DFT results

r²SCAN run on Rh (Fm-3m), free-standing 0.66 nm thick (111) film, 3 atomic layers thick, top surface covered by an ordered hydrogen overlayer at 8 atoms nm⁻², T = 300 K, current ∥ [1-21] (remark: not checked against measurements; magnetic here, unlike the bulk, perhaps spuriously; functionals differ widely on its moments) finished: ballistic electrical conductance per unit transverse length = 14.1 G₀/nm, ballistic conductance per unit cross-sectional area = 1.65 ×10¹⁵ S/m², bulk-normalized ballistic conductance per area = 0.717, conductivity ratio σ/σ_bulk assuming equal, constant relaxation times = 0.532, percentage of ballistic conductance carried by majority-spin electrons = 44 %, ballistic conductance relative to the clean film along the same crystal direction = 0.820
PBEsol + non-self-consistent spin-orbit coupling on rescaled r2SCAN geometries run on RhSi (P213), free-standing 0.81 nm thick (111) film, thickness: 12 atomic layers, surfaces: nonequivalent, top termination: Rh, cut 0.81 Å above the next Si layer, temperature: 300 K, current direction: [10-1] (remark: not checked against measurements; very sensitive to the Fermi level) finished: ballistic conductance per unit width at E − E_F = -0.2 eV = 2.64 G₀/nm, ballistic conductance per unit width at E − E_F = -0.1 eV = 3.55 G₀/nm, ballistic conductance per unit width at E − E_F = +0.1 eV = 1.15 G₀/nm, ballistic conductance per unit width at E − E_F = +0.2 eV = 0.120 G₀/nm